Calculated properties

Within r2SCAN, cubic NiSr3O4 (space group Pm-3m, #221) (using the Sr3PbO4 cell parameters) is found to have a harmonic average of the effective mass of holes over crystal directions of 0.984 mₑ and a highest spin magnetic moment among all atomic sites of 1.676 μB.
orthorhombic Al4CO4 (space group Cmc2_1, #36) (+2% biaxial strain in (001), no Poisson relaxation) was studied in PBEsol (remark: doubtful), where its harmonic average of the effective mass of holes over crystal directions equals 7.498 mₑ.
monoclinic Ag3KCs2O6 (space group C2/m, #12) was studied in BLYP+D3 (remark: doubtful), where its harmonic average of the effective mass of holes over crystal directions equals 2.070 mₑ.
Within HSE06, orthorhombic SnSrO3 (space group Imma, #74) (+2.4% strain applied along the [010] axis) (remark: doubtful) is found to have a harmonic average of the effective mass of holes over crystal directions of 1.610 mₑ.
triclinic C22H12S4 (space group P-1, #2) was studied in HSE06+D3 (remark: doubtful), where its harmonic average of the effective mass of holes over crystal directions equals 3.846 mₑ.
Within LDA, trigonal ZnLiNaO2 (space group P3m1, #156) (-1.2% strain applied along the [0001] axis) is found to have a harmonic average of the effective mass of holes over crystal directions of 0.982 mₑ, a strain energy of 0.700 meV per atom and a σ_uniaxial (tensile > 0) of -1.393 GPa.
orthorhombic NbTaSc2O8 (space group Pnc2, #30) (under 12 GPa) was studied in PBEsol (remark: doubtful), where its harmonic average of the effective mass of holes over crystal directions equals 0.864 mₑ.
Within PBEsol, InGaSSe (space group Pmn21) (-1% biaxial strain in the (001) plane) (remark: doubtful: it relaxed to a cell whose proportions differ from the given one's by over 8%) is found to have a harmonic average of the effective mass of holes over crystal directions of 0.347 mₑ, a strain energy of 1.239 meV per atom and a half-trace of the in-plane stress tensor (compression negative) of -0.713 GPa.
Within HLE16, trigonal MgSb4Te7 (space group P-3m1, #164) is found to have a harmonic average of the effective mass of holes over crystal directions of 0.238 mₑ.
Within r2SCAN, gamma-Si3N4 (space group Fd-3m, #227) (-0.8% strain applied along the [110] axis) (remark: doubtful) is found to have a harmonic average of the effective mass of holes over crystal directions of 0.740 mₑ.
Within LDA, monoclinic Sn2Mg2P3As (space group C2, #5) is found to have a harmonic average of the effective mass of holes over crystal directions of 0.230 mₑ.
Within PBEsol, monoclinic SnMg2GeO4 (space group Cm, #8) is found to have a harmonic average of the effective mass of holes over crystal directions of 0.640 mₑ.